Computed values

Co3S8 (R-3) by DFT-r2SCAN -> nearest neighbours (S–S) 2.07 Å, nearest neighbours (Co–S) 2.28 Å
Na4MnCr3Se8 (R-3m) by DFT-HSE06 -> calculated band gap 0.00 eV
monoclinic V2Mo6Al (C2/m, monoclinic) by DFT-r2SCAN -> colour CIELAB (L*) 82, colour CIELAB (a*) 1, colour CIELAB (b*) 2, colour CIELAB (C*) 2
orthorhombic CaMg2Ru (Cmcm, orthorhombic) by DFT-r2SCAN -> mean Bader basin volume (Ca) 15.7 Å³, mean Bader basin volume (Mg) 11.4 Å³, mean Bader basin volume (Ru) 50.0 Å³